Simulation summary

According to HSEsol, the (010) surface of Cu2ZnSiSSe3 (space group Cm) (3.8 Å film) has an E_vac − E_CBM of 3.2 eV. At the r2SCAN+D3(BJ) level, TiBiAl2O6 (space group R3) (remark: doubtful: the run may have ended in a false, metastable or unconverged electronic or spin state) shows a DOS near EF (about ±0.4 eV) of 0.275 states/eV per atom.